crystal  case  theory  remark  effective coordination number of O  mean bond length at O sites [Å]
Y-substituted m-phase Hf₀.₅Zr₀.₅O₂ (P21/c) with an Y cation fraction of 6.25% and a compensating O-vacancy fraction of 1.56%  clamped to the polar phase's (001) plane at -2% biaxial strain, in its own lowest orientation, one quasi-random Hf15Zr15Y2O63 cell  r2SCAN+rVV10  -  3.4  2.117
ZrO₂ in the tetragonal P42/nmc phase with 6.25% silicon and 6.25% tin substitution on the cation sublattice  stress-free, one quasi-random Zr28Si2Sn2O64 cell  r2SCAN+rVV10  the tetragonal cell is distorted, and is tetragonal only on average  2.9  2.073
Ba-substituted m-phase Hf₀.₅Zr₀.₅O₂ (P21/c) with a Ba cation fraction of 3.12% and a compensating O-vacancy fraction of 1.56%  clamped to the polar phase's (001) plane at -1% biaxial strain, in its own lowest orientation, one quasi-random Zr16Hf15BaO63 cell  r2SCAN+rVV10  -  3.3  2.123
Hf₀.₅Zr₀.₅O₂:Lu (Pca2₁, 12.5% cation-site substitution, 3.12% of O sites vacant for charge balance)  stress-free, one quasi-random Hf14Zr14Lu4O62 cell  r2SCAN+rVV10  -  3.4  2.142